Calculated properties

[GGA-PBE] ErCr6Sn6 (Cmmm, #65): cell volume per atom = 19 A^3/atom
[GGA-PBE] AlBN2 (P3m1, #156), (0001) in-plane biaxial strain of -1.2% (remark: without LO-TO splitting): highest-frequency Γ mode without LO–TO splitting = 1006 1/cm
[PBE+D3] Bi6Te5Se (P3m1), -3% biaxial strain in the (0001) plane, other dimensions held (remark: doubtful: it includes the strain energy of another functional's geometry): strain-induced change in total energy = 32.79 meV/atom
[LDA] SnCdSSe, sheet, -1.6% biaxial strain in its plane (remark: doubtful): E_vac − E_CBM = 4.1 eV